Computed values

* HfSi (hafnium monosilicide) in Cmmm, #65: DFT-LDA lowest optical phonon at the zone centre (negative if imaginary) 90.20 cm⁻¹
* MgHgSeTe in P3m1: MACE-MPA-0 (machine-learned potential) lowest optical phonon at the zone centre (negative if imaginary) 35.97 cm⁻¹
* TlKCl2 in P-3m1, #164: DFT (PBEsol) lowest optical phonon at the zone centre (negative if imaginary) 40.34 cm⁻¹, mean electronic relative permittivity 3.262, long-wavelength refractive index (mean over directions) 1.806, birefringence (extraordinary less ordinary index) -0.014
* LiZnPS4 in I-4, at 2 GPa: PET-OMat-S (machine-learned potential) lowest optical phonon at the zone centre (negative if imaginary) 86.05 cm⁻¹
* SiGe3 in P-4m2, #115: DFT (PBEsol) lowest optical phonon at the zone centre (negative if imaginary) 81.66 cm⁻¹
* NiTaSi in F-43m, #216: DFT (PBEsol) lowest optical phonon at the zone centre (negative if imaginary) 239.1 cm⁻¹
* TiCuBaO4 in I4mm, #107: MACE-MPA-0 (machine-learned potential) lowest optical phonon at the zone centre (negative if imaginary) -284.5 cm⁻¹
* CdPbSe2 in P4/mmm: DFT-LDA lowest optical phonon at the zone centre (negative if imaginary) 36.05 cm⁻¹